Relaxed structures from a DFT study of SiFN(CH3)2 adsorbed on Si/Ti-terminated Ti5Si3(0001)

They can include metastable forms and reference structures, such as a clean host or a free molecule. Learned potentials proposed many of the starting structures, and made any amorphous part.

A slab (C2FH6NSi37Ti54, net moment 2 μB), relaxed in rev-vdW-DF2 with the first 48 atoms held:
101
Lattice="12.894 0 0 -6.447 11.1665 0 0 0 25" pbc="T T F"
Si 6.447 0.807 6
Si 2.525 1.458 6
Si 10.369 1.458 6
Ti 0 1.858 6
Ti 4.838 2.793 6
Ti 8.056 2.793 6
Si 0 4.529 6
Si 3.922 5.18 6
Si 8.972 5.18 6
Ti 6.447 5.58 6
Ti -1.609 6.515 6
Ti 1.609 6.515 6
Si 6.447 8.251 6
Si -2.525 8.902 6
Si 2.525 8.902 6
Ti 0 9.303 6
Ti -4.838 10.237 6
Ti 4.838 10.237 6
Ti 4.298 0 7.276
Ti 8.596 0 7.276
Ti -2.149 3.722 7.276
Ti 2.149 3.722 7.276
Ti -4.298 7.444 7.276
Ti 4.298 7.444 7.276
Ti 1.609 0.929 8.552
Ti 11.285 0.929 8.552
Ti 6.447 1.864 8.552
Si 3.922 2.264 8.552
Si 8.972 2.264 8.552
Si 0 2.915 8.552
Ti 4.838 4.651 8.552
Ti 8.056 4.651 8.552
Ti 0 5.586 8.552
Si -2.525 5.987 8.552
Si 2.525 5.987 8.552
Si 6.447 6.637 8.552
Ti -1.609 8.373 8.552
Ti 1.609 8.373 8.552
Ti 6.447 9.308 8.552
Si -3.922 9.709 8.552
Si 3.922 9.709 8.552
Si 0 10.36 8.552
Ti 4.298 0 9.829
Ti 8.596 0 9.829
Ti -2.149 3.722 9.829
Ti 2.149 3.722 9.829
Ti -4.298 7.444 9.829
Ti 4.298 7.444 9.829
Ti -1.58 6.528 11.039
Ti 1.572 6.535 11.029
Ti 0.002 9.266 11.035
Si 6.446 0.76 11.113
Si 2.546 1.469 11.077
Si 10.34 1.475 11.088
Ti -0.002 1.823 11.08
Ti 4.863 2.81 11.087
Ti 8.027 2.81 11.085
Si 0 4.495 11.14
Si 3.876 5.207 11.122
Si 9.011 5.204 11.117
Ti 6.445 5.553 11.089
Si 6.449 8.23 11.074
Si -2.554 8.918 11.104
Si 2.554 8.917 11.137
Ti -4.865 10.255 11.078
Ti 4.867 10.258 11.083
Ti 4.264 0.018 12.532
Ti 8.618 0.004 12.541
Ti 2.147 3.671 12.532
Ti 10.751 3.704 12.545
Ti 4.348 7.475 12.529
Ti 8.559 7.465 12.532
Ti 1.628 0.938 13.469
Ti 11.261 0.949 13.472
Ti 6.449 1.86 13.47
Ti 4.846 4.645 13.475
Ti 8.062 4.65 13.479
Si 2.549 5.976 13.503
Ti -1.594 8.36 13.518
Ti 6.454 9.284 13.47
Ti 0.019 5.62 13.6
Si -2.537 5.999 13.581
Ti 1.626 8.359 13.641
Si -0.014 10.354 13.57
Si 3.965 2.283 13.709
Si 8.937 2.283 13.693
Si 0.001 2.871 13.675
Si 6.451 6.589 13.715
Si -3.956 9.73 13.679
Si 3.973 9.738 13.68
Si -0.232 7.627 15.4
F 0.01 5.917 15.735
N 1.422 8.247 15.895
H 2.332 6.34 16.184
H 0.602 10.19 16.225
H 3.385 7.742 16.513
H 2.365 10.068 16.458
C 2.361 7.349 16.608
C 1.405 9.549 16.61
H 2.095 7.296 17.679
H 1.248 9.386 17.69

A slab (C2FH6NSi37Ti54, net moment 2.7 μB), relaxed in rev-vdW-DF2 with the first 48 atoms held:
101
Lattice="12.894 0 0 -6.447 11.1665 0 0 0 25" pbc="T T F"
Si 6.447 0.807 6
Si 2.525 1.458 6
Si 10.369 1.458 6
Ti 0 1.858 6
Ti 4.838 2.793 6
Ti 8.056 2.793 6
Si 0 4.529 6
Si 3.922 5.18 6
Si 8.972 5.18 6
Ti 6.447 5.58 6
Ti -1.609 6.515 6
Ti 1.609 6.515 6
Si 6.447 8.251 6
Si -2.525 8.902 6
Si 2.525 8.902 6
Ti 0 9.303 6
Ti -4.838 10.237 6
Ti 4.838 10.237 6
Ti 4.298 0 7.276
Ti 8.596 0 7.276
Ti -2.149 3.722 7.276
Ti 2.149 3.722 7.276
Ti -4.298 7.444 7.276
Ti 4.298 7.444 7.276
Ti 1.609 0.929 8.552
Ti 11.285 0.929 8.552
Ti 6.447 1.864 8.552
Si 3.922 2.264 8.552
Si 8.972 2.264 8.552
Si 0 2.915 8.552
Ti 4.838 4.651 8.552
Ti 8.056 4.651 8.552
Ti 0 5.586 8.552
Si -2.525 5.987 8.552
Si 2.525 5.987 8.552
Si 6.447 6.637 8.552
Ti -1.609 8.373 8.552
Ti 1.609 8.373 8.552
Ti 6.447 9.308 8.552
Si -3.922 9.709 8.552
Si 3.922 9.709 8.552
Si 0 10.36 8.552
Ti 4.298 0 9.829
Ti 8.596 0 9.829
Ti -2.149 3.722 9.829
Ti 2.149 3.722 9.829
Ti -4.298 7.444 9.829
Ti 4.298 7.444 9.829
Ti -0.002 1.815 11.03
Ti -4.867 10.257 11.035
Ti 4.863 10.257 11.038
Si 6.447 0.774 11.088
Si 2.552 1.475 11.137
Si 10.338 1.475 11.14
Ti 4.87 2.809 11.083
Ti 8.024 2.81 11.079
Si 0 4.476 11.123
Si 3.904 5.193 11.075
Si 8.992 5.193 11.077
Ti 6.448 5.55 11.079
Ti -1.583 6.528 11.086
Ti 1.584 6.527 11.087
Si 6.446 8.22 11.103
Si -2.566 8.925 11.114
Si 2.565 8.924 11.117
Ti 0 9.269 11.086
Ti 4.313 0.018 12.541
Ti 8.582 0.015 12.545
Ti 2.2 3.748 12.529
Ti 10.7 3.747 12.533
Ti 4.3 7.403 12.532
Ti 8.593 7.407 12.532
Ti 6.453 1.833 13.473
Si 0.003 2.942 13.502
Ti 4.822 4.67 13.469
Ti 8.073 4.663 13.469
Ti 0 5.6 13.474
Ti -1.612 8.377 13.471
Ti 1.61 8.377 13.479
Ti 6.444 9.332 13.518
Ti 11.321 0.929 13.599
Ti 1.605 0.951 13.641
Si -3.934 9.7 13.572
Si 3.926 9.693 13.58
Si 3.973 2.295 13.68
Si 8.934 2.288 13.673
Si -2.488 6.015 13.708
Si 2.486 6.014 13.711
Si 6.448 6.599 13.683
Si -0.002 10.321 13.694
Si 6.488 10.878 15.4
F 11.572 0.774 15.734
N 1.4 0.838 15.895
H 0.203 2.58 16.18
H -3.774 10.324 16.229
H 3.45 0.746 16.457
H 1.942 2.792 16.513
C 2.52 0.175 16.611
C 1.09 2.1 16.607
H 2.301 0.122 17.691
H 0.91 1.898 17.677
